First-principles data

| Compound | Symmetry | Case | Theory | Remark | Result | expt. |
|---|---|---|---|---|---|---|
| Mg1 Na2 O4 Si1 | Pc | - | r2SCAN meta-GGA | - | ΔHf -2.7 eV atom⁻¹ | - |
| Mo4 S6 Se1 Te1 | - | ultrathin sheet | PET-OMat-S (machine-learned potential) | - | mixing energy relative to isostructural Mo2S3Se and Mo2S3Te sheets -2.973 meV atom⁻¹ | - |
| Ga1 In2 Sb3 | P3m1 | - | r2SCAN meta-GGA | - | a-axis lattice constant 4.538 angstrom; cell length c 11.14 angstrom | - |
| La1 Lu1 O3 | - | film with its surfaces parallel to the (11-20) planes, ≈8-Å-thick layer, indices in the ordered crystal's lattice basis | DFT (PBE) | - | ionisation energy 4.2 eV | - |
| Ge1 Si1 Zr1 | Fdd2 | - | DFT (PBE) | - | a-axis lattice constant 5.201 angstrom; unit-cell parameter b 9.115 angstrom; cell length c 8.843 angstrom; crystal density 6.082 g/cm³; mean nearest-neighbor separation 2.707 angstrom; shortest interatomic distance 2.690 angstrom | - |
| B2 CoFe | Pm-3m | (110) surface, 6.0 Å film | DFT (PBE) | - | net spin moment 2.3 μB per atom | - |
| Hf1 O4 Zr1 | P21/c | - | r2SCAN meta-GGA | - | computed energy gap 4.3 eV | - |
| Al1 Ga1 Ti2 | Pmmm | - | r2SCAN meta-GGA | - | atomic volume 16 Å3/atom | - |
| Ge1 O4 Sn1 | P-421m | Ta(Sn) center, 1 of 4 replaced | DFT (PBEsol) | - | a-axis lattice constant 4.610 angstrom; cell length c 6.144 angstrom; mean dopant-site bond length (CN = 6) 2.006 angstrom; relative change in volume per atom 1.147 % | - |
| CaAgZn | C2/m | (001) surface, 15.9 Å film | optB88-vdW | - | E_vac − EF 2.3 eV | - |
| Hf1 O4 Ti1 | P21212 | - | PBE0 | - | computed largest eigenvalue gap in the neighborhood of the Fermi level 5.004 eV; computed energy separation between the highest filled and lowest empty states 5.004 eV | Hf1 O4 Ti1 (orthorhombic, Pbcn): optical gap 3.42 eV (nanostructure, nanocrystalline sputtered film, allowed indirect transition, optical transmission) |
| Ga2 Li2 S8 Ta1 V1 | C2/m | - | DFT (PBE) | doubtful: it includes the strain energy of another functional's geometry | ΔE_mix vs. Imma LiGaVS4 and Imma LiGaTaS4 -24.89 meV atom⁻¹ | - |
| Mo2 S6 W1 | Cm | ultrathin sheet, 1L | DFT (PBE) | - | effective mass of electrons 0.42 m_0 | - |
| Pd2GeSi | Pmc21 | - | optB86b-vdW | doubtful: it includes the strain energy of another functional's geometry | ΔHf -0.5 eV atom⁻¹ | - |
| B2 Fe1 Ni1 | I-4m2 | - | DFT (PBEsol) | - | DOS near EF (about ±0.4 eV) 0.550 states/eV per atom; spin polarization near the Fermi level -40.73 %; highest spin moment of any atom 0.909 μB | - |
| As1 Ge1 Se1 | - | In(Ge) center (site 2 of 2) in a sheet, 1 of 8 replaced | DFT (PBEsol) | - | computed largest eigenvalue gap in the neighborhood of the Fermi level 1.692 eV | - |